DFT results

r2SCAN meta-GGA run on TiGe [Pnma], (110) surface finished: WF = 4.05 eV
DFT (PBEsol) run on PdMgLiSb [F-43m, No. 216], (110) slab finished: WF = 2.98 eV